Computed values

DFT (r2SCAN) gives the AlBAs<sub>2</sub> (11-20) surface (space group #160) (film thickness 16.7 Å) an electron affinity of 4.36 eV.

r2SCAN+D4 gives a two-dimensional structure of Cd<sub>3</sub>Br<sub>4</sub>Cl<sub>2</sub> (space group #2) (1 layer thick) an electron affinity of 3.62 eV.

hybrid DFT (HSE06) predicts that a neutral Sn vacancy in a sheet of Sn2ZrPtS4Se4 (36-atom cell) has an electron affinity of 5.14 eV.

hybrid DFT (HSE06) gives a two-dimensional structure of GeSe an electron affinity of 3.22 eV.

revPBE+D3 predicts that the ordered AlP<sub>0.8</sub>As<sub>0.2</sub> (11-20) surface (space group #160) (film thickness 7.8 Å) has an electron affinity of 4.08 eV.

DFT (r2SCAN) predicts that the RbSbF<sub>6</sub> (11-20) surface (space group #148) (film thickness 7.7 Å) has an electron affinity of 3.79 eV.

WC predicts that the HfO<sub>2</sub> (100) surface (space group #137) (film thickness 7.2 Å) has an electron affinity of 2.14 eV. Experiment gives HfO2 (phase not stated) an electron affinity of 2.5 eV.

DFT-PBE predicts that a (001) surface slab of SnZnO<sub>3</sub> (thickness ~12 Å, S replacing the outermost O atoms) has an electron affinity of 5.82 eV.

HSE06@PBE predicts that the AlB<sub>2</sub>N<sub>3</sub> (010) surface (space group #8) (film thickness 5.3 Å) has an electron affinity of 2.36 eV.

r2SCAN+rVV10 predicts that a (110) film of BP (about 11 Å thick) has an electron affinity of 5.29 eV.

HSEsol predicts that the CuPt-ordered GaP<sub>0.5</sub>As<sub>0.5</sub> (11-20) surface (space group #160) (film thickness 5.9 Å) has an electron affinity of 4.82 eV.

DFT (r2SCAN) predicts that the ordered Sc<sub>0.5</sub>Al<sub>0.5</sub>N (110) surface (space group #123) (film thickness 4.3 Å) has an electron affinity of 2.23 eV.

PBE+D3(BJ) gives a two-dimensional structure of ZnSnSe<sub>2</sub> (space group #160) (3L) (remark: doubtful) an electron affinity of 6.10 eV.

DFT-PBEsol predicts that the ordered ZnS<sub>0.5</sub>Se<sub>0.5</sub> (010) surface (space group #8) (film thickness 3.9 Å) has an electron affinity of 3.20 eV.

WC gives the Hf<sub>2</sub>PbSrO<sub>6</sub> (100) surface (space group #121) (film thickness 8.6 Å) an electron affinity of 2.65 eV.

PBE0@PBE predicts that the (100) surface of HInO2 (space group Pmn21) (10.0 Å film) has an electron affinity of 4.15 eV.

PBE0@PBE gives a two-dimensional structure of PtSnS<sub>2</sub>Se<sub>2</sub> (space group #10) (2L) an electron affinity of 4.29 eV.

DFT-PBEsol gives the (0001) surface of α-quartz GeO2 (space group P3221) (7.6 Å film) an electron affinity of 5.44 eV.

DFT (LDA) gives the (11-20) surface of InGa2ScN4 (space group P3m1) (8.4 Å film) an electron affinity of 3.71 eV.

DFT-PBE gives the SnHfO<sub>4</sub> (010) surface (space group #65) (film thickness 10.2 Å) an electron affinity of 5.79 eV.

DFT-PBEsol gives the aragonite-type LaBO<sub>3</sub> (010) surface (film thickness 7.6 Å) an electron affinity of 2.80 eV.

DFT (r2SCAN) predicts that the Hg<sub>3</sub>CdZn<sub>2</sub>Te<sub>6</sub> (010) surface (space group #8) (film thickness 20.1 Å) has an electron affinity of 4.26 eV.

HSE06@PBE gives the beta-Si<sub>3</sub>N<sub>4</sub> (0001) surface (space group #176) (film thickness 7.3 Å) an electron affinity of 3.34 eV. When Si3N4 (amorphous) is measured, the electron affinity is 2.1 eV.

HSE06@PBE predicts that a two-dimensional structure of CdI2-type HfS<sub>2</sub> (4L) has an electron affinity of 4.86 eV.